Calculated properties

Interstitial Ti (Tiᵢ) in diamond cubic silicon (Fd-3m) (charge +2, spin 1, about C3v symmetry, nucleus: Si with 4 Si at 2.35 to 2.36 Å, 5.95 Å from the atom with the most spin, mean of 3 alike) was studied in hybrid DFT (HSE06) (remark: the isotropic part lacks core polarization), where its ²⁹Si A-tensor principal component of least magnitude equals -3.03 MHz, its ²⁹Si hyperfine parameter A2 (principal values ordered by magnitude) equals -3.05 MHz and its silicon-29 hyperfine interaction along the principal axis of strongest coupling equals -3.64 MHz.